Simulation summary

[ωB97M-V//r2SCAN+rVV10] non-crystalline SiO2 with 4.1 surface OH groups per square nanometer, reaction O-H* + MoO2Cl2 → O-MoO2Cl* + HCl at a full inhibitor layer of butyl(dimethylamino)dimethylsilane (bound by SiMe2(nBu)(NMe2) + H* → SiC6H15* + C2H7N; 2.1 per nm²), less one molecule per cell,, simulation cell cross-section 1.45 nm² (remark: not checked against measurements; one patch of a glass that a learned potential made; the slab has a lower form): apparent activation energy relative to the separated reactants = 0.15 eV, surface reaction barrier starting from the adsorbed state = 0.82 eV, reaction energy with the products still adsorbed, referenced to the separated reactants = -0.46 eV, reaction energy from the separated reactants to the separated products = -0.05 eV
[optB88-vdW//r2SCAN+rVV10] Ru(0001) (clean surface), reaction [C5H14NSi]* + Ru(EtCp)(dmpd) → dmpd* + [C5H14NSi]Ru(EtCp)* (Ru(EtCp)(dmpd) = (2,4-dimethylpentadienyl)(ethylcyclopentadienyl)ruthenium) at a full inhibitor layer of (dimethylamino)trimethylsilane (bound by SiMe3(NMe2) → SiC5H14N* + ½ H2; 1.9 per nm²), simulation cell cross-section 1.57 nm² (remark: not checked against measurements; from a constrained structure, not a true saddle): apparent activation energy relative to the separated reactants = 3.59 eV, surface reaction barrier starting from the adsorbed state = 4.43 eV
[optB88-vdW//r2SCAN+rVV10] Cu(111) (clean surface), reaction [C6H5S]* + RuO4 → [C6H5S]ORuO3* at a full inhibitor layer of benzenethiol (bound by PhSH → C6H5S* + ½ H2; 5.4 per nm²), less one molecule per cell,, simulation cell cross-section 1.48 nm² (remark: not checked against measurements; the top may be a constrained point on the way into the layer): apparent activation energy relative to the separated reactants = 0.03 eV
[r2SCAN+rVV10] Mo(110) (clean surface), reaction Mo(cht)(CO)3 → Mo(cht)(CO)3* (between the inhibitors; Mo(cht)(CO)3 = tricarbonyl(cycloheptatriene)molybdenum) at a full inhibitor layer of ethanol (bound by EtOH → C2H5O* + ½ H2; 5.9 per nm²), simulation cell cross-section 1.54 nm² (remark: not checked against measurements; the inhibitors move aside, over an unknown barrier; the top may be a constrained point on the way into the layer): apparent activation energy relative to the separated reactants = 1.09 eV, surface reaction barrier starting from the adsorbed state = 1.66 eV
[r2SCAN+rVV10] amorphous Si3N4 with 4.3×10¹⁴ cm⁻² NH2 and 4.3×10¹⁴ cm⁻² NH, reaction [C2H3O2]* + Ti(NMe2)4 → NMe2* + [C2H3O2]Ti(NMe2)3 (Ti(NMe2)4 = tetrakis(dimethylamido)titanium) at a full inhibitor layer of acetic acid (bound by AcOH + NH2* → C2H3O2* + NH3; 4.3 per nm²), less one molecule per cell,, simulation cell cross-section 1.16 nm² (remark: not checked against measurements; its edge-sharing tetrahedra may be unusually reactive; one patch of a glass that a learned potential made; the slab has a lower form): apparent activation energy relative to the separated reactants = 1.94 eV, surface reaction barrier starting from the adsorbed state = 2.82 eV, reaction energy with the products still adsorbed, referenced to the separated reactants = -1.17 eV, reaction energy from the separated reactants to the separated products = -0.75 eV
[r2SCAN+rVV10] non-crystalline Al2O3 with 7.2 surface OH groups per square nanometer, reaction O-H* + MoO2Cl2 → O-MoO2Cl* + HCl at a full inhibitor layer of CF3C2H4SH (bound by CF3C2H4SH + OH* → C3H4SF3* + H2O; 2.7 per nm²), less one molecule per cell,, simulation cell cross-section 1.11 nm² (remark: not checked against measurements; from a constrained structure, not a true saddle; one patch of a glass that a learned potential made; the slab has a lower form): apparent activation energy relative to the separated reactants = -0.19 eV, surface reaction barrier starting from the adsorbed state = 1.20 eV
[ωB97M-V//r2SCAN+rVV10] non-crystalline HfO2 with 6.7 surface OH groups per square nanometer, reaction Hf(NEtMe)4 → HfC12H32N4(H)* (in which the surface's O-H bond parts, with what it took from the surface in brackets; Hf(NEtMe)4 = tetrakis(ethylmethylamido)hafnium) at a full inhibitor layer of (dimethylamino)trimethylsilane (bound by SiMe3(NMe2) + H* → SiC3H9* + C2H7N; 2.5 per nm²), simulation cell cross-section 1.19 nm² (remark: not checked against measurements; an unconfirmed saddle; one patch of a glass that a learned potential made): apparent activation energy relative to the separated reactants = -0.42 eV, surface reaction barrier starting from the adsorbed state = 0.71 eV, increase in TS energy caused by the inhibitor, relative to the uninhibited surface, each at its best site = 1.23 eV
[r2SCAN+rVV10] W(110) (clean surface), reaction MoCp2H2 → MoH(C5H5)2* + H* (MoCp2H2 = bis(cyclopentadienyl)dihydridomolybdenum) at a full inhibitor layer of acetic acid (bound by AcOH → C2H3O2* + ½ H2; 7.4 per nm²), simulation cell cross-section 1.48 nm² (remark: not checked against measurements; from a constrained structure, not a true saddle; the inhibitors move aside, over an unknown barrier): apparent activation energy relative to the separated reactants = 4.93 eV, surface reaction barrier starting from the adsorbed state = 5.45 eV, increase in TS energy caused by the inhibitor, relative to the uninhibited surface, each at its best site = 10.00 eV
[rev-vdW-DF2//r2SCAN+rVV10] clean TiN(100), reaction Mo(PhEt)2 → Mo(PhEt)* + PhEt* (Mo(PhEt)2 = bis(ethylbenzene)molybdenum) at a full inhibitor layer of butanal (bound by butanal → C4H7O* + ½ H2; 5.6 per nm²), simulation cell cross-section 1.78 nm² (remark: not checked against measurements; a structure isn't fully relaxed; a surface atom is drawn up, over an unknown barrier; from a constrained structure, not a true saddle; the inhibitors move aside, over an unknown barrier): apparent activation energy relative to the separated reactants = 7.79 eV, increase in TS energy caused by the inhibitor, relative to the uninhibited surface, each at its best site = 7.58 eV
[rev-vdW-DF2//r2SCAN+rVV10] bare (001) face of TiSi2 in the C54 structure (Strukturbericht notation), reaction AcOH → C2H3O2* + H* (by C-H scission; AcOH = acetic acid), simulation cell cross-section 1.57 nm² (remark: r2SCAN+rVV10 missed its lab check on barriers; the slab has a lower form): apparent activation energy relative to the separated reactants = -0.41 eV